{"formula": "Pt₃Ni₃GeSi₂", "sg": "#119", "case": "at 4 GPa", "xc": "r2SCAN", "relative volume variation [%]": -1.945}
{"formula": "La2Ir3RhGe4", "sg": "P-4m2", "case": "at 5 GPa", "xc": "r2SCAN", "relative volume variation [%]": -2.926}
{"formula": "Ba2SrRuS6", "sg": "I4/m", "case": "at 4.5 GPa", "xc": "PBEsol", "relative volume variation [%]": -6.073}
{"formula": "Ir₅CoAl₄", "sg": "#123", "case": "at 5 GPa", "xc": "PBEsol", "relative volume variation [%]": -1.872}